Simulation summary

LAK on r2SCAN geometries gives an In atom (bonded to 6 O; 3.90 Å from the defect) at interstitial H (charge -1; as H on metal; nearest metals Ga at 1.7 Å, Zn at 1.8 Å, Zn at 2.6 Å, In at 3.0 Å and Ga at 3.1 Å) in melt-quenched amorphous InGaZnO4 (quench rate 270 K/ps) (remark: such values missed their lab check, which had only other elements; a learned potential made the glass; usually not the lowest form at this charge) a quadrupole coupling C_Q of ¹¹⁵In of 191 MHz.